At the LDA (VWN) level, a SiTi(100) slab (Cmmm, no. 65) (5.5 Å thick layer) shows a density of states within about 0.2 eV of the Fermi level of 0.966 states/eV per atom.
According to WC, a rutile O2V(001) slab (5.4 Å thick layer) has a density of states within about 0.2 eV of the Fermi level of 0.699 states/eV per atom.
At the WC level, a (001) thin film of Co3Pd2 (~8 Å slab cut parallel to {210} of the cubic parent structure, with Cu occupying the outermost Pd sites) shows a density of states within about 0.2 eV of the Fermi level of 1.121 states/eV per atom, a spin polarisation near the Fermi level of -69.76 % and a largest spin moment on one atom of 1.837 μB.
At the r2SCAN+rVV10 level, a Co2Fe2Mn(001) slab (Immm, no. 71) (12.3 Å thick layer) shows a density of states within about 0.2 eV of the Fermi level of 0.774 states/eV per atom, a spin polarisation near the Fermi level of -51.96 % and a largest spin moment on one atom of 3.118 μB.
According to GGA-PBE, a N2TaTi(10-10) slab (P-3m1, no. 164) (5.1 Å thick layer) has a density of states within about 0.2 eV of the Fermi level of 0.689 states/eV per atom.
At the WC level, a (001) film of PdAu (about 12 Å thick ({111} on the underlying cubic axes)) (remark: doubtful) shows a density of states within about 0.2 eV of the Fermi level of 0.798 states/eV per atom.
At the GGA-PBE level, NiCuAl2 (P4/mmm) shows a density of states within about 0.2 eV of the Fermi level of 0.236 states/eV per atom.
According to GGA-PBE, a Mo2Nb2W3(100) slab (C2/m, no. 12) (9.9 Å thick layer) has a density of states within about 0.2 eV of the Fermi level of 0.761 states/eV per atom.
At the GGA-PBE level, a face-centered cubic Ru(311) slab (4.6 Å thick layer) shows a density of states within about 0.2 eV of the Fermi level of 1.452 states/eV per atom.
According to GGA-PBE, an AgAl2Pd(110) slab (Fm-3m, no. 225) (8.9 Å thick layer) has a density of states within about 0.2 eV of the Fermi level of 0.301 states/eV per atom.
According to r2SCAN+D3(BJ), vulcanite (CuTe) has a density of states within about 0.2 eV of the Fermi level of 0.347 states/eV per atom and a mean Fermi velocity of 7.058 10⁵ m/s.
At the rSCAN level, orthorhombic As shows a density of states within about 0.2 eV of the Fermi level of 0.053 states/eV per atom.